Computed values

With DFT-PBEsol, we obtain for GeSiO4 (P-6m2) (at 2 GPa) an effective mass of electrons of 0.52 m0.
Calculations on SrPbTi2O6 (P4/mmm) with DFT-PBEsol (remark: doubtful) yield an effective mass of electrons of 0.61 m0.
Calculations on cubic LaAlO3 (Pm-3m) (+0.8% biaxial strain in the (001) plane) with DFT (LDA) yield an effective mass of electrons of 0.50 m0.
Calculations on tetragonal Cd$_2$CrMoO$_8$ (#119) with DFT-PBE (remark: doubtful) yield an effective mass of electrons of 6.23 m0.
With BLYP, we obtain for scheelite-type AgO$_4$Tc (#88) (external pressure of 3 GPa) an effective mass of electrons of 1.03 m0.
With DFT-PBEsol, we obtain for monoclinic Cd$_3$PbS$_2$Se$_2$ (#8) (biaxially strained by -1% in the (100) plane) an effective mass of electrons of 0.33 m0.
Calculations on InAl3O6 (R3) (on the lattice of InGa3O6) with DFT (LDA) yield an effective mass of electrons of 0.31 m0.
Calculations on rock-salt CsF (#225) with r2SCAN+rVV10 (remark: doubtful) yield an effective mass of electrons of 0.58 m0.
Calculations on monoclinic SSeSn (#8) (+2% [010] uniaxial strain, lateral dimensions fixed) with PBE+D3(BJ) yield an effective mass of electrons of 0.33 m0.
With DFT-PBE, we obtain for tetragonal Al$_2$BaHfO$_6$ (#123) an effective mass of electrons of 0.55 m0.
Calculations on monoclinic Al$_7$As$_2$N$_2$P$_3$ (#8) with DFT-PBEsol (remark: doubtful) yield an effective mass of electrons of 0.31 m0.
Calculations on orthorhombic Al$_2$As$_2$Ga$_2$PSb (#39) (-4.5% (010) biaxial strain, out-of-plane dimension fixed) with DFT-r2SCAN yield an effective mass of electrons of 0.23 m0.
With DFT-PBEsol, we obtain for layered perovskite KLaO$_4$Ti an effective mass of electrons of 0.80 m0.
Calculations on cubic Cl$_3$PbRb (external pressure of 1 GPa) with DFT-PBE yield an effective mass of electrons of 0.27 m0.
With DFT-PBE, we obtain for monoclinic AlO$_4$Ta (#12) (-1.5% uniaxial strain parallel to [010]) (remark: doubtful) an effective mass of electrons of 1.33 m0.
Calculations on monoclinic C$_6$Si$_5$Sn (#8) with DFT-PBE yield an effective mass of electrons of 0.30 m0.